DFT results

When the complexation reaction [Cu(C₃H₄N₂)(OH)] + C₃H₃N₂⁻ → [Cu(C₃H₃N₂)₂]⁻ + H₂O in water (ligand, in any protonation state: pyrazole) is calculated with r2SCAN-D4/SMD//B3LYP-D4 with 12 explicit outer waters (remark: the same calculation in ωB97M-V/SMD missed its lab check; the method's mean absolute error on like measurements is 1.9 log units), the lg K for complex formation at 25 °C is 5.4.
We ran r2SCAN+rVV10 on t-phase HfO₂ (P42/nmc) with 6.25% Y (cation-site basis) and 1.56% compensating O vacancies (O-site basis) (coherent with the (111) plane of the polar phase at -3% biaxial strain, in its own most stable orientation, one SQS supercell (Hf₃₀Y₂O₆₃)) (remark: not checked against measurements; the tetragonal cell is distorted, and is tetragonal only on average) and found that its min(apc, bpc, cpc) is 5.102 Å, its pseudocubic lattice parameter bpc, with apc ≤ bpc ≤ cpc is 5.121 Å and its longest edge of the pseudocubic cell is 5.251 Å.
We ran ωB97M-V/SMD//B3LYP-D4 on the aqueous cleavage of the Ge-Ge bond of Ge(GeH3)2F-GeH3 (a cluster model of germanium) by F⁻ (3 further explicit waters, etchant at 1 mol/L, associative path) (remark: this method missed its lab check; ωB97M-V's barriers for Ge and SiGe are far above those from measured etch rates) and found that its Gibbs free energy barrier at 25 °C (largest rise from the reactants or any preceding minimum) is 131.0 kJ mol⁻¹, its log10 of the pseudo-first-order Eyring rate constant per bond in s⁻¹ at 25 °C and 1 mol/L etchant is -10.2 and its base-10 logarithm of the second-order rate constant per bond in L/(mol·s) from the Eyring equation at 25 °C and infinite dilution is -10.2.
When interstitial Al (Alᵢ) in tetragonal Al₃Hf [I4/mmm, No. 139] (TiAl3 prototype, Pearson symbol tI8) is calculated with LAK + defect scattering theory (remark: not checked against measurements; a host atom left its site as it relaxed; another form has nearly the same energy), the average residual resistivity per at.% over crystal directions, dilute limit is 5.69 μΩ cm per at.%.
We ran r2SCAN on r2SCAN+rVV10 geometries on a C atom (in a molecule with no bond to the surface; bonded to 2 C and S) of intact adsorbed PhSH on α-cristobalite SiO2(101) with 4.9 single silanols per nm² (coverage 0.61 per nm²) and found that its Q_Bader of C (ground state) is -0.21 e, its Bader charge of C with the core hole (hole charge included) is -1.26 e and its adsorbate's uptake of Bader electrons in response to core ionisation (overstates the charge transfer) is 0.07.
When the bcc W(110)/Ta-terminated rocksalt TaN(111)/bcc W(110) heterostructure with a TaN thickness of 7 atomic planes (stack listed bottom to top, 6:5:6 surface unit cells, maximum strain 1.3%, twist between close-packed rows of successive crystals 19° then 19°) is calculated with RPBE (remark: the same calculation in r2SCAN missed its lab check; an idealized interface), the W_adh (TaN/upper W) is 4.85 J m⁻².
We ran optB88-vdW//rev-vdW-DF2 on the loss of one H atom from adsorbed CH₃CNHCH to the Rh(111) surface, leaving CH₃CNHC* and H* (remark: not checked against measurements) and found that its reaction energy for separately adsorbed reactants and products is 0.25 eV.
We ran LDA on polar orthorhombic (Pca21) Hf0.5Zr0.5O2 with Sr on 3.12% of the cation sites and compensating vacancies on 1.56% of the O sites ((001) film at -3% biaxial strain, one quasi-random Zr16Hf15SrO63 cell, single domain, axis 1 the long one and 3 along the polarization as counted from fluorite) (remark: not checked against measurements; functionals disagree widely) and found that its d33,f (clamped film, out-of-plane) is -2.24 pm/V.
When the band of the Hf-O stretch of OH bonded to Hf (one mode per cell) at the reacting site before the step O-H* + WF6 → O-WF5* + HF on hydroxylated (1̄11) surface of monoclinic HfO₂ with 2.3 terminal OH/nm² and 2.3 bridging OH/nm² (lateral cell size 1.3 nm²) is calculated with rev-vdW-DF2, the mean length of the bonds involved in the stretch is 2.050 Å.
When a Zn atom (bonded to 4 O; 2.83 Å from the defect) at an O vacancy (charge +2; the missing O was bonded to 2 In and 1 Zn; nearest metals In at 2.0 Å, In at 2.1 Å, Zn at 2.8 Å, Zn at 3.5 Å and Ga at 3.6 Å) in am-InGaZnO₄ is calculated with r²SCAN (remark: not checked against measurements; a learned potential made the glass; includes a lasting rearrangement of the glass; without the cell's charged background, about 0.2 eV higher per unit of positive charge; with the core hole its sign may differ), the initial-state chemical shift of the Zn 1s binding energy from its mean in the defect-free film is -0.10 eV and the ΔEB(Zn 1s, initial state) with respect to the same site in the defect-free cell is 0.24 eV.
When substitutional Au (Au_C) in cubic C [Fd3̄m, No. 227] (chemical potentials referenced to the elemental phases) is calculated with r2SCAN with HSE06 band edges (remark: not converged with the cell's size; not checked against measurements), the formation energy for EF in the middle of the band gap is 15.43 eV and the stable charge state q at midgap EF is 0.00 e.
When the Nb((CH₃)₃CN)(N(CH₃)₂)3 + H₂O → Nb((CH₃)₃CNH)(N(CH₃)₂)3(OH) addition channel in the gas phase is calculated with ωB97X-D3(BJ), the singlet TS entropy relative to isolated reactants (T = 298 K, p = 1 bar) is -150.3 J/(mol K) and the vibrational zero-point component of Δ‡H on the singlet PES referenced to the separated reactants is -1.6 kJ mol⁻¹.